{"formula": "zinc blende BP", "xc": "DFT (PBE)", "directional harmonic mean hole mass ⟨1/m_h*⟩⁻¹ [m_e]": 0.280}
{"formula": "tetragonal Cu2ZnHfS4", "sg": "No. 82", "case": "uniaxially strained by +2% along [110]", "xc": "DFT (PBE)", "remark": "doubtful", "directional harmonic mean hole mass ⟨1/m_h*⟩⁻¹ [m_e]": 0.779}
{"formula": "monoclinic MgZnO2", "sg": "No. 12", "case": "biaxially strained by -1.5% in the (001) plane", "xc": "r2SCAN meta-GGA", "directional harmonic mean hole mass ⟨1/m_h*⟩⁻¹ [m_e]": 1.029}
{"formula": "monoclinic Tl2SrPbI6", "sg": "No. 12", "case": "biaxially strained by -1.5% in the (001) plane", "xc": "DFT (PBEsol)", "directional harmonic mean hole mass ⟨1/m_h*⟩⁻¹ [m_e]": 1.410, "E_strained − E_unstrained [meV/atom]": 1.422, "avg. in-plane stress (+ = tension) [GPa]": -0.441}
{"formula": "hexagonal Cu2ScAlO4", "sg": "No. 187", "case": "biaxially strained by +3% in the (11-20) plane", "xc": "DFT-LDA", "remark": "doubtful", "directional harmonic mean hole mass ⟨1/m_h*⟩⁻¹ [m_e]": 2.067}
{"formula": "h-BN", "sg": "No. 194", "xc": "DFT (PBE)", "remark": "doubtful", "directional harmonic mean hole mass ⟨1/m_h*⟩⁻¹ [m_e]": 0.977}
{"formula": "monoclinic Te2SnO6", "sg": "No. 14", "xc": "DFT (PBEsol)", "remark": "doubtful", "directional harmonic mean hole mass ⟨1/m_h*⟩⁻¹ [m_e]": 2.829}
{"formula": "In3Ga3S2Se4", "sg": "Cm", "case": "-3% uniaxial strain along [100], other dimensions held", "xc": "DFT-LDA", "directional harmonic mean hole mass ⟨1/m_h*⟩⁻¹ [m_e]": 0.130, "E_strained − E_unstrained [meV/atom]": 3.276, "longitudinal stress in uniaxial tension (+) or compression (−) [GPa]": -1.551}
{"formula": "trigonal Cd3ZnS4", "sg": "No. 156", "xc": "DFT (PBE)", "directional harmonic mean hole mass ⟨1/m_h*⟩⁻¹ [m_e]": 0.351}
{"formula": "rhombohedral Mg2Hg3S4Se", "sg": "No. 160", "xc": "DFT (PBEsol)", "directional harmonic mean hole mass ⟨1/m_h*⟩⁻¹ [m_e]": 0.198}
{"formula": "orthorhombic K2TeOF4", "sg": "No. 63", "case": "under 1.5 GPa pressure", "xc": "DFT (PBEsol)", "remark": "doubtful", "directional harmonic mean hole mass ⟨1/m_h*⟩⁻¹ [m_e]": 6.632}
{"formula": "tetragonal WMoO6", "sg": "No. 103", "case": "ε_biax = -2.25% in the (001) plane, all other strains zero", "xc": "DFT-LDA", "remark": "doubtful", "directional harmonic mean hole mass ⟨1/m_h*⟩⁻¹ [m_e]": 0.965}
{"formula": "monoclinic Ge4S2SeTe", "sg": "No. 6", "xc": "DFT-LDA", "remark": "doubtful: the gap is so narrow that the bands may be inverted", "directional harmonic mean hole mass ⟨1/m_h*⟩⁻¹ [m_e]": 0.201}
{"formula": "AsB3O6", "sg": "C2", "xc": "LAK", "directional harmonic mean hole mass ⟨1/m_h*⟩⁻¹ [m_e]": 3.205}
{"formula": "monoclinic NaMgBO3", "sg": "No. 15", "case": "uniaxially strained by +0.5% along [100]", "xc": "DFT (PBE)", "directional harmonic mean hole mass ⟨1/m_h*⟩⁻¹ [m_e]": 1.589, "E_strained − E_unstrained [meV/atom]": 0.168, "longitudinal stress in uniaxial tension (+) or compression (−) [GPa]": 0.990}
{"formula": "TiSi2O6", "sg": "C2", "case": "+1% uniaxial strain along [010]", "xc": "r2SCAN meta-GGA", "directional harmonic mean hole mass ⟨1/m_h*⟩⁻¹ [m_e]": 2.795, "E_strained − E_unstrained [meV/atom]": 0.037, "longitudinal stress in uniaxial tension (+) or compression (−) [GPa]": 0.521}